compound & space group & case & theory & remark & A(⁹¹Zr) principal value (smallest in magnitude) [MHz] & A(⁹¹Zr) principal value (middle in magnitude) [MHz] & ⁹¹Zr principal hyperfine coupling constant of largest magnitude [MHz] \\
\hline
ordered Hf$_{0.5}$Zr$_{0.5}$O$_{2}$ & Pc, #7 & F$_{O}$, polar orthorhombic phase, Hf and Zr in alternate (001) planes, charge 0, spin 1/2, on the O site with 1 Hf and 2 Zr at a mean 2.11 Å, about C1 symmetry, nucleus: Zr with 6 O at 2.11 to 2.39 Å and 1 F at 2.20 Å, with the most spin & HSE & hardly checked against measurements for such a metal; much of the isotropic part may be the PAW potential's error; the isotropic part is numerically unsure by about 3 MHz; the orbital term is left out, and may be large; the isotropic part lacks core polarization & 61.7 & 90.7 & 114 \\
baddeleyite (ZrO$_{2}$) & - & Al$_{Zr}$, charge +1, spin 1, about C1 symmetry, nucleus: Zr with 7 O at 2.03 to 2.28 Å, 2.28 Å from the atom with the most spin & HSE & a lower, rearranged state exists; the isotropic part is numerically unsure by about 3 MHz; the isotropic part lacks core polarization & 8.43 & 9.35 & 10.4 \\
zircon (ZrSiO$_{4}$) & - & N$_{O}$, charge 0, spin 1/2, about Cs symmetry, nucleus: Zr with 7 O at 2.13 to 2.33 Å and 1 N at 2.28 Å, 2.28 Å from the atom with the most spin & HSE & the isotropic part is numerically unsure by about 3 MHz; the isotropic part lacks core polarization & 8.42 & 8.57 & 9.88 \\